formula, system, functional, remark, result
Sb_2 on clean Si(100)-p(2×2) with buckled dimers, "putative global minimum, unreacted with the surface", r2SCAN+rVV10, this method missed its lab check, "average binding energy per atom of the supported cluster, free-atom reference (positive = bound) 3.75 eV"
"Sb_4 on F-terminated TiN(111), F filling every site of the next N layer", "putative global minimum, unreacted with the surface", PBEsol, the same calculation in r2SCAN+rVV10 missed its lab check; an idealized termination, "average binding energy per atom of the supported cluster, free-atom reference (positive = bound) 2.64 eV; energy cost of dividing into two surface-bound clusters with 2 and 2 atoms 3.47 eV"
Pt_4 on single-layer MoSe2, "putative global minimum, unreacted with the surface", rev-vdW-DF2, the same calculation in r2SCAN+rVV10 missed its lab check; the program warned about an electronic state, "average binding energy per atom of the supported cluster, free-atom reference (positive = bound) 3.80 eV"